{"compound": "monoclinic Ni₃Sn₄", "space_group": "C2/m, monoclinic", "system": "Ni₃Sn₄ structure type (b < c < a, β = 105°), uniaxial-stress tensile loading along [001]", "method": "r2SCAN meta-GGA", "small-strain Young's modulus [GPa]": 145}
{"compound": "ferroelectric orthorhombic HfO₂", "system": "O-site C adjacent to Hf-site Si, charge +1, at a 4-fold site of O, C1 symmetry, local vibrational mode: the 3rd highest of 4", "method": "r2SCAN meta-GGA", "mode kinetic energy fraction on O at 1.66 Å from the defect Si atom (higher value of 2 such neighbors)": 0.28, "kinetic energy distribution (KED) fraction for the Si atom in the defect": 0.18, "fraction of the mode's kinetic energy on an O atom 1.66 Å from the defect's Si (smaller fraction of 2 such atoms)": 0.13, "fraction of the mode's kinetic energy on one O atom 1.68 Å from the defect Si atom": 0.11, "kinetic energy distribution (KED) fraction for the C atom in the defect": 0.10, "fraction of the mode's kinetic energy on one O atom 1.44 Å from the defect C atom": 0.09}
{"compound": "hydroxylated α-Al₂O₃(1-102) surface with 4.1 terminal and 4.1 bridging OH groups per nm²", "system": "C atom (bonded to H and 2 C; 3.2 Å above the adsorbate-free surface's top heavy atom) of intact adsorbed pyridine, adsorption density 0.82 nm⁻²", "method": "r²SCAN ΔSCF on r²SCAN+rVV10 geometries", "remark": "not checked against measurements", "core-level C 1s binding-energy shift (relative to C bonded to H and 2 C in gaseous pyridine, 1.39 and 1.39 Å from its heavy neighbours) [eV]": -0.40, "initial-state part of the C 1s shift (relative to C bonded to H and 2 C in gaseous pyridine, 1.39 and 1.39 Å from its heavy neighbours) [eV]": 0.58, "final-state (screening) part of the C 1s shift (relative to C bonded to H and 2 C in gaseous pyridine, 1.39 and 1.39 Å from its heavy neighbours) [eV]": -0.98}
{"compound": "(V_O + N) near the interface of amorphous Al₂O₃ with overlying orthorhombic Hf₀.₅Zr₀.₅O₂(100)", "system": "z = 0.7 Å into amorphous Al₂O₃, with z = 0 at interface 1", "method": "HISS", "remark": "one site in one model; a lower structure may be missing; the defect moves or rebonds away from this site; includes a wider rearrangement of the stack; not checked against measurements", "passivation energy ΔE_pass relative to gas-phase N₂ (negative = exothermic), EF at midgap of orthorhombic Hf₀.₅Zr₀.₅O₂ [eV]": 2.74, "passivation reaction energy (negative if exothermic) from NH3, releasing 3/2 H2 (Fermi level at mid-gap of orthorhombic Hf0.5Zr0.5O2) [eV]": 3.97}
{"compound": "water attack on cluster-modeled ZnTe (Zn(OH)(H₂O)₂-TeH) with Zn-Te bond rupture in aqueous solution", "system": "microsolvated by 3 additional waters, hydrolysis in pure water", "method": "ωB97M-V/SMD//B3LYP-D4", "remark": "this method missed its lab check; the vibrations don't confirm a saddle; includes the metal's uptake of water; the metal may hold too few waters", "activation free energy ΔG‡ for breaking the Zn-Te bond at 25 °C (referenced to infinitely separated reactants) [kJ/mol]": 43.1}
{"compound": "alpha-quartz SiO₂(10-10) carrying 7.6 vicinal silanols per square nanometre", "system": "band of the antisymmetric Si-O stretch of O bonded to two Si (one mode per cell) at the reacting site after the step O-H* + SiMe3(NMe2) → O-SiMe3* + HNMe2, computational cell 1.3 nm² in area", "method": "DFT (PBEsol)", "remark": "not checked against measurements; the product may have lower forms; rough, from few k-points", "total in-plane IR intensity per cell (both components added) [km/mol]": 130}
{"compound": "reaction HCl* → Cl* + H* on Ru/Si-terminated CsCl-type RuSi(110) precovered with 8.2 Cl per nm²", "system": "slab area 0.97 × 10⁻¹⁴ cm² per cell", "method": "harmonic transition-state theory on rev-vdW-DF2", "remark": "this method missed its lab check on clean surfaces' barriers; the surface itself rearranges; the layer rearranges into a higher form than its reference, and a lower one may exist; the layer rearranges into a lower form than its reference; the layer has a lower arrangement that the search missed; the search may have missed a lower arrangement of the layer", "log₁₀(k_−1/s⁻¹), reverse step, per site with θ = 1 for each reacting adsorbate, T = 300 °C": 10.9}
{"compound": "antipolar orthorhombic (Pbca) HfO2 with La on 6.25% of the cation sites and compensating vacancies on 1.56% of the O sites", "system": "clamped to the polar phase's (001) plane at -3% biaxial strain, in its own lowest orientation, one quasi-random Hf30La2O63 cell", "method": "HSE06 on r²SCAN+rVV10 geometries", "remark": "not checked against measurements", "calculated bandgap (counting any defect levels) [eV]": 5.21}
{"compound": "reaction Ru(Me-amd)2(CO)2* → Ru(Me-amd)(CO)2* + Me-amd* on Ru(0001) precovered with 15.7 Zn per nm²", "system": "1.59 nm² cell, Me-amd: N,N'-dimethylacetamidinate", "method": "harmonic transition-state theory on rev-vdW-DF2", "remark": "this method missed its lab check on clean surfaces' barriers; DFT didn't follow the whole path; may be too fast, as any rise to the separated fragments isn't counted", "log10(k1/s⁻¹), forward step, T = 200 °C": 4.5, "log10(k1/s⁻¹), forward step, T = 300 °C": 5.5, "log10(k1/s⁻¹), forward step, T = 400 °C": 6.1, "log10 of the fraction of gas-phase collisions with the surface that lead to reaction at 300 °C": -8.6}
{"compound": "amorphous gallium-zinc oxide (2:1 Ga:Zn)", "system": "Zn atom (bonded to 4 O; to 3 O without the defect; 3.77 Å from the defect) at an O vacancy holding one H (charge -1; as H on metal; the missing O was bonded to 2 Ga and 1 Zn; nearest metals Ga at 1.4 Å, Zn at 1.8 Å, Ga at 2.2 Å, Ga at 3.1 Å and Ga at 3.2 Å)", "method": "r2SCAN meta-GGA", "remark": "not checked against measurements; a learned potential made the glass; metals trap two of the electrons; without the cell's charged background, about 0.2 eV higher per unit of positive charge; with the core hole its sign may differ", "initial-state Zn 1s binding energy relative to the average for zinc in the defect-free film [eV]": 0.18, "Zn 1s binding energy shift in the initial-state approximation, relative to the same atom without the defect [eV]": -0.37}
{"compound": "trigonal Cu₂Al₃", "space_group": "P-3m1, trigonal", "system": "randomly placed Cu vacancies, defect-to-lattice-site ratio 6.0:100, corresponding to 15% of the copper positions", "method": "r²SCAN on PBEsol geometries", "approximate relative contribution of aluminum to the PDOS at EF [%]": 41, "approximate relative contribution of copper to the PDOS at EF [%]": 59}
{"compound": "homogeneous gas-phase protolytic reaction between SiCl(CH₃)₃ and CH₃SH producing Si(CH₃)₃(SCH₃) and HCl", "method": "transition-state theory with Eckart tunneling on ωB97M-V//ωB97X-D3(BJ)", "remark": "this method missed its lab check on rates", "log10 of the reaction efficiency k/k_coll at 100 °C in the high-pressure limit": -25.0, "log10 of the reaction efficiency k/k_coll at 200 °C in the high-pressure limit": -20.8, "log10 of the reaction efficiency k/k_coll at 300 °C in the high-pressure limit": -18.1, "log10 of the reaction efficiency k/k_coll at 400 °C in the high-pressure limit": -16.2}
{"compound": "a regular Si-O bond near the interface of HfO2/SiO2 on Si(110)", "system": "1.0 Å into the amorphous SiO2 from interface 1, the upper (110) face of Si against SiO2, total charge 0, reaction: among the atoms of Si-O + H2, a step that breaks H-H and forms O-H and Si-H", "method": "HSE06 + transition-state theory with a kT/h prefactor", "remark": "one path at one site in one model; a more direct path may be much lower; may include a change elsewhere in the stack; the reactants have a lower arrangement; not checked against measurements", "base-10 logarithm of the zero-point-corrected forward rate in s⁻¹ at 125 °C": -5.0, "base-10 logarithm of the zero-point-corrected forward rate in s⁻¹ at 400 °C": 2.6}
{"compound": "cubic BN", "space_group": "F-43m, cubic", "system": "B-site C adjacent to N-site S, charge +1, spin 1/2, about C3v symmetry, nucleus: B with 3 N at 1.53 to 1.54 Å and 1 S at 1.77 Å, 3.08 Å from the atom with the most spin, mean of 3 alike", "method": "r²SCAN on HSE06 geometries", "remark": "in a test radical the isotropic part was over 25% off the all-electron value", "¹¹B isotropic HFCC [MHz]": -7.95, "¹¹B anisotropic hyperfine constant b (A∥ = a + 2b) [MHz]": -0.41}
{"compound": "β-Si3N4(0001) with 6.0 OH and 6.0 NH per nm², after adsorbing 4.0 HCl per nm²", "system": "removal of one surface atom as SiCl4(g), 1.50 nm² cell", "method": "RPBE//r²SCAN+rVV10", "remark": "not checked against measurements; a rebuilt layer, which a real surface needn't reach; an upper bound; the starting surface has a lower form", "E_removal (easiest site found, any ligands from the surface) [eV]": 2.91}
{"compound": "trigonal W₂C", "space_group": "P-31m, trigonal", "system": "dissolved V, chemical-potential range limited by precipitation of the pure elements or by vacancies forming spontaneously, without other compounds as competing phases", "method": "RPBE on r²SCAN geometries", "remark": "the same calculation in r2SCAN missed its lab check", "activation energy for W-vacancy-mediated diffusion at equilibrium under W-rich conditions, referenced to the most stable site [eV]": 3.94, "Q (V_W mechanism, equilibrium, C-rich, from the most stable site) [eV]": 3.89}